Simulation summary

r2SCAN + transition-state theory with r2SCAN vibrations run on missing aluminum atom on the D022 Al3Hf(101) surface terminated by aluminum, bulk-terminated, minimum-surface-energy termination (remark: this method missed its lab check on pure metals' adatoms) finished: log10[Dd (cm²/s)] along [010] at T = 300 °C = -6.6, log10 of the mass-transfer surface diffusivity δs·Ds in cm^3/s along [010] at 100 °C, stoichiometric composition = -19.3, log10 of the mass-transfer surface diffusivity δs·Ds in cm^3/s along [010] at 300 °C, stoichiometric composition = -15.9, log10 of the mass-transfer surface diffusivity δs·Ds in cm^3/s along [010] at 400 °C, stoichiometric composition = -14.9
PBEsol run on a single Co adatom on monolayer 1T-HfS2 (remark: the same calculation in r2SCAN+rVV10 missed its lab check on metal adatoms) finished: adatom adsorption energy E_ads (gas-phase atom as zero, negative if bound) = -4.853 eV
B2GP-PLYP-D3(BJ)//ωB97X-D3(BJ) run on gas-phase dissociative ionization e⁻ + BH(OMe)2 → B(OMe)2⁺ + H + 2 e⁻ (remark: not checked against measurements) finished: minimum energy thermochemically required for the reaction at 0 K = 10.41 eV
RPBE-D3//r2SCAN+rVV10 run on BCl3 adsorbed on bare Si0.5Ge0.5(100), with buckled dimers (p(2×2)), coverage 0.82 per nm², intact (remark: the same calculation in r2SCAN+rVV10 missed its lab check; one random arrangement of the alloy; at best metastable, as a reacted form is lower in r2SCAN+rVV10) finished: Ead (negative values indicate attraction to the surface) = -0.38 eV
PBE0-D3(BJ)//ωB97X-D3(BJ) run on gas-phase dissociation B(allyl)Cl2 → BCl2 + allyl (remark: not checked against measurements) finished: bond dissociation energy D_0 = 3.64 eV
LAK on r2SCAN geometries run on amorphous phase of In-Ga-Zn-O with 2:2:1 cation stoichiometry, In atom (bonded to 5 O; 3.23 Å from the defect) at interstitial H (charge -1; as a hydroxyl; nearest metals In at 2.6 Å, In at 2.6 Å, In at 2.8 Å, Zn at 3.1 Å and In at 3.2 Å) (remark: such values missed their lab check, which had only other elements; a learned potential made the glass; metals trap two of the electrons, and in HSE06 such forms are almost never as stable as charge +1; includes a lasting rearrangement of the glass) finished: ¹¹⁵In C_Q = -208 MHz
harmonic transition-state theory on optB88-vdW//rev-vdW-DF2 run on elementary step CH3NH2* → CH2NH2* + H* at the N/Ti-terminated (100) surface of TiN (remark: the same calculation in rev-vdW-DF2 missed its lab check on barriers) finished: 200 °C forward rate constant, log10(k/s⁻¹) = -4.0, 300 °C forward rate constant, log10(k/s⁻¹) = -1.2, 400 °C forward rate constant, log10(k/s⁻¹) = 0.8, base-10 logarithm of the per-site reverse rate constant in s⁻¹ at 300 °C and unit coverages = 6.2, reactive sticking coefficient at 300 °C (log10) = -9.0
r2SCAN on r2SCAN+rVV10 geometries run on AlN(0001) slab with three F adatoms per four first-layer Al atoms, Al atom (in C2H6Al; bonded to 2 C, and to 2 F of the surface) of reacted AlMe2Cl (split into C2H6Al (on Al and F) and Cl (on Al)), at a coverage of 1.00/nm² (remark: the slab has an unscreened polarization field; other products may be lower) finished: Bader atomic charge q(Al) in the electronic ground state = 2.40 e, Q_Bader of Al (final state, incl. core-hole charge) = 2.64 e, increase in the adsorbate's Bader electron population with the core hole (an overestimate of the charge transfer) = 0.22
ωB97X-D3(BJ) run on gaseous CoCl2(SMe2), name: dichloro(dimethyl sulfide)cobalt finished: zero-point vibrational energy (ZPVE) = 2.194 eV
RPBE//rev-vdW-DF2 run on MoO2Cl2 adsorbed on the Cl-precovered (8.1 nm⁻²), Si-terminated (112) surface of tetragonal MoSi2, 1.24 nm² surface supercell (remark: the same calculation in rev-vdW-DF2 missed its lab check on clean surfaces; the surface itself rearranges; the layer rearranges into a higher form than its reference, and a lower one may exist; it may split as it lands; an adsorbed state may be short-lived; the layer has a lower arrangement that the search missed; may include a further rebuilding of the surface) finished: E_ads − E_ads(clean surface), positive if weaker = 3.07 eV
HSE06 run on interstitial H near the interface of amorphous Al2O3 on amorphous SiO2, 5.1 Å into the amorphous SiO2 from interface 1, bonded to 1 O at charge +1, bonded to 1 Si at charge -1 (remark: one site in one model; a metastable level; its depth differs with its charge; this method missed its lab check) finished: trap energy ET − EV for the +1/0 transition, with respect to the a-Al2O3 valence band = 5.04 eV, conduction band minimum of amorphous Al2O3 minus the (+1/0) charge transition level = 0.40 eV, trap energy ET − EV for the +1/0 transition, with respect to the a-SiO2 valence band = 5.55 eV, conduction band minimum of amorphous SiO2 minus the (+1/0) charge transition level = 1.92 eV, trap energy ET − EV for the 0/-1 transition, with respect to the a-Al2O3 valence band = 2.43 eV, conduction band minimum of amorphous Al2O3 minus the (0/-1) charge transition level = 3.01 eV
HSE06 run on Nb substituting for Zr in an isolated β-ZrNCl monolayer (remark: a carrier spreads over the cell; such sites, shapes and spins missed their lab check) finished: M_tot (spin only, q = 0) = 1 μB, d(Nb–N) to the nearest neighbour at q = 0 = 2.00 angstrom, Bader charge of the Nb atom in charge state 0 = 2.46 e
HSE06 on r2SCAN+rVV10 geometries run on vacancy-compensated Er-doped HfO2 (monoclinic, P21/c) with 6.25% Er on cation sites and 1.56% vacancies on O sites, εxx = εyy = 0% referred to the polar phase's (001) plane, this phase's own lowest-energy orientation, one SQS realization, Hf30Er2O63 (remark: not checked against measurements; 4f levels left out) finished: calculated bandgap (counting any defect levels) = 5.37 eV
LAK on r2SCAN geometries run on amorphous phase of In-Ga-Zn-O with 4:2:3 cation stoichiometry, O atom (bonded to 1 In, 1 Ga and 2 Zn; 3.48 Å from the defect) at interstitial H (charge -1; as a hydroxyl; nearest metals In at 2.3 Å, Zn at 2.5 Å, In at 2.6 Å, Zn at 2.8 Å and In at 2.9 Å) (remark: such values missed their lab check; a learned potential made the glass; metals trap two of the electrons, and in HSE06 such forms are almost never as stable as charge +1; includes a lasting rearrangement of the glass) finished: ¹⁷O quadrupolar coupling constant C_Q = -2.00 MHz
HISS run on near-interfacial V_O in an amorphous HfO2/In2O3 bilayer, both layers amorphous, 6.5 Å into the amorphous In2O3 from interface 1, total charge +2, reaction: H in the O vacancy + H on a nearby anion → the vacancy + H2 (remark: one path at one site in one model; may include a change elsewhere in the stack; the reactants have a lower arrangement; not checked against measurements) finished: ΔE‡ (forward) = 1.16 eV
rev-vdW-DF2 run on MoH((CH3)3CN)2Cl adsorbed on Mo(110) (remark: a ligand is bound by another atom than usual) finished: q_Bader(ads) = -2.21 e, adsorption-induced work function shift Δφ for a surface area of 1.75 nm² per adsorbate = -1.00 eV, maximum harmonic vibrational wavenumber of the adsorbate = 3009 cm⁻¹